Calculated properties

When VPd5Cu4 (#51) is calculated with DFT-r2SCAN, the states at the Fermi level per eV per atom of its element (V 3d) is 1.51, the states at the Fermi level per eV per atom of its element (Pd 4d) is 0.28 and the states at the Fermi level per eV per atom of its element (Cu 3d) is 0.16.
We ran DFT-r2SCAN on Y2Pt4ZnSn3 (#115) and found that its states at the Fermi level per eV per atom of its element (Y 4d) is 0.69, its states at the Fermi level per eV per atom of its element (Pt 5d) is 0.39, its states at the Fermi level per eV per atom of its element (Zn 3d) is 0.010, its states at the Fermi level per eV per atom of its element (Sn 5s) is 0.028 and its states at the Fermi level per eV per atom of its element (Sn 5p) is 0.38.
When Cu2Au2Zn3 (R-3m) is calculated with DFT-r2SCAN, the states at the Fermi level per eV per atom of its element (Cu 3d) is 0.084, the states at the Fermi level per eV per atom of its element (Au 5d) is 0.064 and the states at the Fermi level per eV per atom of its element (Zn 3d) is 0.005.
When NiPdAl (P4/nmm) is calculated with DFT-r2SCAN, the states at the Fermi level per eV per atom of its element (Ni 3d) is 0.67, the states at the Fermi level per eV per atom of its element (Pd 4d) is 0.18 and the states at the Fermi level per eV per atom of its element (Al 3p) is 0.28.
We ran DFT-r2SCAN on La2Mg4PdCu (#38) and found that its states at the Fermi level per eV per atom of its element (La 5d) is 1.06, its states at the Fermi level per eV per atom of its element (La 4f) is 0.085, its states at the Fermi level per eV per atom of its element (Pd 4d) is 0.088 and its states at the Fermi level per eV per atom of its element (Cu 3d) is 0.045.
We ran DFT-r2SCAN on SrCa2Ag2Al7 (#166) and found that its states at the Fermi level per eV per atom of its element (Sr 4d) is 0.41, its states at the Fermi level per eV per atom of its element (Ca 3d) is 0.44, its states at the Fermi level per eV per atom of its element (Ag 4d) is 0.045 and its states at the Fermi level per eV per atom of its element (Al 3p) is 0.34.
When MnIn2Ti2S6 (#12) is calculated with DFT-r2SCAN, the states at the Fermi level per eV per atom of its element (Mn 3d) is 0.037, the states at the Fermi level per eV per atom of its element (In 5s) is 0.009, the states at the Fermi level per eV per atom of its element (In 5p) is 0.020, the states at the Fermi level per eV per atom of its element (Ti 3d) is 0.28 and the states at the Fermi level per eV per atom of its element (S 3p) is 0.017.
When DyNi2B2 (#15) is calculated with DFT-r2SCAN, the states at the Fermi level per eV per atom of its element (Dy 5d) is 0.54, the states at the Fermi level per eV per atom of its element (Ni 3d) is 0.45 and the states at the Fermi level per eV per atom of its element (B 2p) is 0.29.
We ran DFT-r2SCAN on ZrIn2 (#141) and found that its states at the Fermi level per eV per atom of its element (Zr 4d) is 0.62, its states at the Fermi level per eV per atom of its element (In 5s) is 0.032 and its states at the Fermi level per eV per atom of its element (In 5p) is 0.11.
We ran DFT-r2SCAN on Ta2Zn3Ge (#194) and found that its states at the Fermi level per eV per atom of its element (Ta 5d) is 0.54, its states at the Fermi level per eV per atom of its element (Zn 3d) is 0.012, its states at the Fermi level per eV per atom of its element (Ge 4s) is 0.009 and its states at the Fermi level per eV per atom of its element (Ge 4p) is 0.12.
When Ba4AuIn (#15) is calculated with DFT-r2SCAN, the states at the Fermi level per eV per atom of its element (Ba 5d) is 0.88, the states at the Fermi level per eV per atom of its element (Au 5d) is 0.028, the states at the Fermi level per eV per atom of its element (In 5s) is 0.024 and the states at the Fermi level per eV per atom of its element (In 5p) is 0.93.
We ran DFT-r2SCAN on PdAu6In (#38) and found that its states at the Fermi level per eV per atom of its element (Pd 4d) is 0.37, its states at the Fermi level per eV per atom of its element (Au 5d) is 0.10, its states at the Fermi level per eV per atom of its element (In 5s) is 0.10 and its states at the Fermi level per eV per atom of its element (In 5p) is 0.51.
When Ag3Ni3TeO8 (#12) is calculated with r2SCAN+U, the states at the Fermi level per eV per atom of its element (Ag 4d) is 0.19, the states at the Fermi level per eV per atom of its element (Ni 3d) is 0.22, the states at the Fermi level per eV per atom of its element (Te 5s) is 0.00, the states at the Fermi level per eV per atom of its element (Te 5p) is 0.002 and the states at the Fermi level per eV per atom of its element (O 2p) is 0.23.
When SrAu3Si2 (#12) is calculated with DFT-r2SCAN, the states at the Fermi level per eV per atom of its element (Sr 4d) is 0.35, the states at the Fermi level per eV per atom of its element (Au 5d) is 0.13 and the states at the Fermi level per eV per atom of its element (Si 3p) is 0.52.
We ran DFT-r2SCAN on Sr3RhN3 (P63/m) and found that its states at the Fermi level per eV per atom of its element (Sr 4d) is 0.27, its states at the Fermi level per eV per atom of its element (Rh 4d) is 0.82 and its states at the Fermi level per eV per atom of its element (N 2p) is 0.43.
When Y3IrAl3SnSi (P-6) is calculated with DFT-r2SCAN, the states at the Fermi level per eV per atom of its element (Y 4d) is 0.42, the states at the Fermi level per eV per atom of its element (Ir 5d) is 0.21, the states at the Fermi level per eV per atom of its element (Al 3p) is 0.12, the states at the Fermi level per eV per atom of its element (Sn 5s) is 0.008, the states at the Fermi level per eV per atom of its element (Sn 5p) is 0.089 and the states at the Fermi level per eV per atom of its element (Si 3p) is 0.072.
We ran DFT-r2SCAN on La2Cu3Al (#194) and found that its states at the Fermi level per eV per atom of its element (La 5d) is 0.61, its states at the Fermi level per eV per atom of its element (La 4f) is 0.094, its states at the Fermi level per eV per atom of its element (Cu 3d) is 0.077 and its states at the Fermi level per eV per atom of its element (Al 3p) is 0.28.
We ran DFT-r2SCAN on Ag8P (#139) and found that its states at the Fermi level per eV per atom of its element (Ag 4d) is 0.046 and its states at the Fermi level per eV per atom of its element (P 3p) is 0.74.
When BaCu2InSe4 (#121) is calculated with r2SCAN+rVV10, the states at the Fermi level per eV per atom of its element (Ba 5d) is 0.14, the states at the Fermi level per eV per atom of its element (Cu 3d) is 0.66, the states at the Fermi level per eV per atom of its element (In 5s) is 0.011, the states at the Fermi level per eV per atom of its element (In 5p) is 0.062 and the states at the Fermi level per eV per atom of its element (Se 4p) is 0.51.
When DyAu2Al2 (#129) is calculated with DFT-r2SCAN, the states at the Fermi level per eV per atom of its element (Dy 5d) is 0.81, the states at the Fermi level per eV per atom of its element (Au 5d) is 0.090 and the states at the Fermi level per eV per atom of its element (Al 3p) is 0.35.
When Y2Pd5Cu2Zn (#127) is calculated with DFT-r2SCAN, the states at the Fermi level per eV per atom of its element (Y 4d) is 0.54, the states at the Fermi level per eV per atom of its element (Pd 4d) is 0.13, the states at the Fermi level per eV per atom of its element (Cu 3d) is 0.067 and the states at the Fermi level per eV per atom of its element (Zn 3d) is 0.004.
When Ca3RuO6 (R-3) is calculated with DFT-r2SCAN, the states at the Fermi level per eV per atom of its element (Ca 3d) is 0.059, the states at the Fermi level per eV per atom of its element (Ru 4d) is 1.85 and the states at the Fermi level per eV per atom of its element (O 2p) is 0.44.
When BaAg8Zn4 (#139) is calculated with DFT-r2SCAN, the states at the Fermi level per eV per atom of its element (Ba 5d) is 0.99, the states at the Fermi level per eV per atom of its element (Ag 4d) is 0.047 and the states at the Fermi level per eV per atom of its element (Zn 3d) is 0.007.
We ran r2SCAN+rVV10 on La4InSbN (#63) and found that its states at the Fermi level per eV per atom of its element (La 5d) is 0.83, its states at the Fermi level per eV per atom of its element (La 4f) is 0.10, its states at the Fermi level per eV per atom of its element (In 5s) is 0.020, its states at the Fermi level per eV per atom of its element (In 5p) is 0.59, its states at the Fermi level per eV per atom of its element (Sb 5s) is 0.008 and its states at the Fermi level per eV per atom of its element (Sb 5p) is 0.089.